DFT results

- Pb4S2SeTe (space group P4mm), +3% uniaxial strain parallel to [100]: MS-PBEl volume 30 Å³ per atom
- Cu8PtNi (space group P4/m): BEEF-vdW volume 13 Å³ per atom
- CaSrC4N4S4 (space group C2): PET-OMAD-S (machine-learned potential) volume 18 Å³ per atom
- GaCuMg (space group P-62m): HSE06 volume 16 Å³ per atom
- Ta2TiGe6 (space group C222): HSE03 volume 16 Å³ per atom
- Hf3NbRu2Zn2 (space group I4mm): r2SCAN volume 17 Å³ per atom
- Hf5Zr3O4 (space group Cm): N12 volume 15 Å³ per atom
- RhIr3Fe2Ta2 (space group Fmmm): r2SCAN volume 14 Å³ per atom
- AlNiMoTi (space group F-43m): PBEsol volume 14 Å³ per atom
- Pt2LaSrSb2 (space group P-3m1): r2SCAN volume 26 Å³ per atom
- Ga7NP3As3 (space group R3m): r2SCAN volume 20 Å³ per atom
- Ni2TiSi2 (space group I4/mmm): HSE06 volume 13 Å³ per atom
- ThK2Br6 (space group P-31m): rev-vdW-DF2 volume 40 Å³ per atom
- WTi2C2Si (space group P3m1): r2SCAN volume 12 Å³ per atom
- Al2Mg6N (space group Fm-3m): WC volume 18 Å³ per atom
- BiBaK (space group F-43m): WC volume 47 Å³ per atom